PBEsol gives HfNF (#216) a Hill shear modulus of 90.90 GPa, an E_Hill of 241.1 GPa, a C11 of 480.8 GPa, a C12 of 105.8 GPa and a C44 of 53.37 GPa.
r2SCAN predicts that Pb4SeTe3 (C2/m) has an E_form of -0.55 eV/atom.
PBE gives Pb6OTe5 (C2/m) an E_form of -0.44 eV/atom.
RPBE gives Ti2RuFeO6 (#146) an E_form of -1.90 eV/atom.
LDA predicts that KLaTi2O6 (P4/mmm) (+1.2% shear strain between [100] and [001]) has a theoretical energy band gap of 1.77 eV.
PBE+D3(BJ) gives NbPtTe4 (#10) (at 1.5 GPa) a density of states within about 0.2 eV of the Fermi energy of 0.647 states/eV per atom.
PBE+rVV10L gives Ni3Al4 (#12) (under uniaxial strain of +1% in the [010] direction) a density of states within about 0.2 eV of the Fermi energy of 0.500 states/eV per atom.
PBEsol gives alpha-trimagnesium diantimonide (remark: without LO-TO splitting) a highest Γ-point phonon frequency of 246 cm^-1.
PBEsol gives Na2Zn2CSe (#99) (+2.4% axial strain along [001] at fixed cross-section) a conduction-band effective mass of 0.12 mₑ.
PBEsol gives RbPb2I5 (I4/mcm) (+1.5% biaxial strain in the (110) plane) a theoretical energy band gap of 1.88 eV.
PW91 predicts that PtPdSi2 (#11) (under uniaxial strain of -0.5% in the [100] direction) has a density of states within about 0.2 eV of the Fermi energy of 0.236 states/eV per atom.
LDA gives GaN (Fmm2) a lowest ω_opt(Γ) (< 0 if imaginary) of -117.8 cm^-1.